With DFT-r2SCAN, we obtain for a (1 1 0)-oriented HgGeSe surface in Pmn21 (9.9-Å-thick slab) an EA of 4.26 eV.
With DFT-HSE06, we obtain for a (0 1 0)-oriented ordered K0.5Na0.5C surface in Pnma (5.4-Å-thick slab) an EA of 0.79 eV.
Calculations on tellurium-site polonium (PoTe) in a sheet of TeSe2 (site fraction 1/12) with DFT-HSE06 (remark: doubtful: the cells may differ in a second way, such as a distortion that only some of them made, so their differences needn't come from the stated change) yield an EA of 3.75 eV.
With HSEsol, we obtain for the (010) surface of Rb2CdO2 in Pbcn (9.5 Å film) an EA of 1.72 eV.